Calculated properties

Compound, System, Functional, Remark, ¹⁷O NMR quadrupolar coupling parameter C_Q [MHz]
amorphous InGaZnO4, "O atom (bonded to 1 In and 2 Zn; 3.79 Å from the defect) at interstitial H (charge +1; as a hydroxyl; nearest metals In at 2.5 Å, Ga at 2.5 Å, Zn at 2.5 Å, In at 2.5 Å and In at 3.0 Å)", HSE06 on r2SCAN geometries, such values missed their lab check; a learned potential made the glass, 6.09